First-principles data

hexagonal Ru (P63/mmc, No. 194), cleavage along a (0001) plane doped with Al at Ru sites, 5.26 Al atoms/nm² (1 per 3 primitive in-plane cells), charge-neutral supercell, cleavage plane between atomic layers 2.13 Å apart, Al in the crystal prior to cleavage
functional: DFT (r2SCAN)
net Bader charge of aluminum: 1.97 e
d_min(Al-Ru): 2.676 angstrom
length increase ΔL perpendicular to the sheet: 0.06 angstrom

V2AlC (P63/mmc), MAX-phase structure
functional: DFT (r2SCAN)
Bader charge of Al on the site beside 6 V and 6 Al: -0.26 e
q_Bader(V), 3-fold C-coordinated site: 1.00 e
q_Bader(C), 6-fold V-coordinated site: -1.74 e

AlN, Ga_Al–Ga_Al complex, q = 0
functional: DFT (r2SCAN)
Bader effective charge of an individual Al atom at a distance of 3.8 Å from the defect center: 2.41 e
Bader effective charge of an individual Al atom at a distance of 3.9 Å from the defect center: 2.41 e
Bader effective charge of an individual N atom at a distance of 4.4 Å from the defect center: -2.41 e
q_Bader(Al) averaged over 4 atoms 4.4 Å from the defect center: 2.41 e

clean Cu(111), Al atom (in AlCl2; bonded to 2 Cl, and to 3 Cu of the surface) of the adsorbed product of the step AlCl3 → AlCl2* + Cl*, surface coverage 1.14 nm⁻²
functional: r2SCAN on r2SCAN+rVV10 geometries
remark: the product may have lower forms
Bader charge on Al in the ground state: 1.99 e
q_Bader(Al) with the core hole (hole charge included): 1.29 e
adsorbate's uptake of Bader electrons in response to core ionisation (overstates the charge transfer): 1.50

low-cristobalite SiO2 (101) facet terminated by single silanols at 4.9/nm², Al atom (in CH3AlClO3; bonded to C and Cl, and to 2 O of the surface) of the adsorbed product of the step O-AlMeCl* + O3 → O-AlCl(CH2-OOOH)* (earlier: AlMe2Cl monomer binds at O-H and loses Me as CH4), surface coverage 0.61 nm⁻²
functional: r2SCAN on r2SCAN+rVV10 geometries
remark: the product may have lower forms
Bader charge on Al in the ground state: 2.41 e
q_Bader(Al) with the core hole (hole charge included): 2.67 e
adsorbate's uptake of Bader electrons in response to core ionisation (overstates the charge transfer): 0.25

clean Al(111), surface Al atom (bonded to 7 Al, and to C of the adsorbate; 0.4 Å above the adsorbate-free surface's top heavy atom) beside intact adsorbed hexafluoroacetylacetone (enol), surface coverage 0.91 nm⁻²
functional: r2SCAN on r2SCAN+rVV10 geometries
Bader charge on Al in the ground state: 0.64 e
q_Bader(Al) with the core hole (hole charge included): -0.66 e

HfB2 (P6/mmm), Al on B's site
functional: DFT (r2SCAN)
net Bader charge of aluminum: 1.62 e
magnetic moment on the Al atom: 0 Bohr magnetons
relaxation volume: 11.3 Å^3
d_min(Al-B): 1.99 angstrom
d_min(Al-Hf): 2.58 angstrom

bare RuAl(110), surface Al atom (bonded to 6 Ru and 3 Al, and to 2 C of the adsorbate; 0.2 Å below the adsorbate-free surface's top heavy atom) beside intact adsorbed RuCp2, coverage 1.00 per nm²
functional: r2SCAN on r2SCAN+rVV10 geometries
remark: partly dissociated, with a bond stretched by over 18%; at best metastable, as a reacted form is lower
Bader charge on Al in the ground state: 2.06 e
q_Bader(Al) with the core hole (hole charge included): 0.82 e